Simulation summary

According to r²SCAN, Na2KPO4 in I-42m has a ΔEf of -2.38 eV/atom.
According to r²SCAN, hexagonal Al6ScY2 in P6/mmm has a ΔEf of -0.53 eV/atom.
According to PBEsol, Ti2PtCuIn2 in P-6m2 has a ΔEf of -0.36 eV/atom.
According to SevenNet-l3i5+D3(BJ) (machine-learned potential), tetragonal TlLi2PO4 in I-42m has a ΔEf of -2.06 eV/atom.
At the LDA level, ScTeSe in Cm shows a ΔEf of -1.24 eV/atom.
According to TPSS, YPdAs in F-43m has a ΔEf of -1.07 eV/atom.
According to PET-MAD-S 1.6 (machine-learned potential), matlockite-type PbFBr has a ΔEf of -1.94 eV/atom.
At the LDA level, trigonal CTiV in P3m1 (3 + 3 superlattice) (remark: doubtful: it includes the strain energy of another functional's geometry) shows a ΔEf of -0.56 eV/atom.
According to r²SCAN-L, Mg6SeO5 in P31m has a ΔEf of -2.50 eV/atom.
According to r²SCAN+rVV10, hexagonal MoTiS2Se2 in P-6m2 has a ΔEf of -1.10 eV/atom.
At the HSE06 level, tetragonal ZnCdSi2As4 in I-4 shows a ΔEf of -0.24 eV/atom.
According to r²SCAN, Zn3BiI3 in Pm has a ΔEf of -0.49 eV/atom.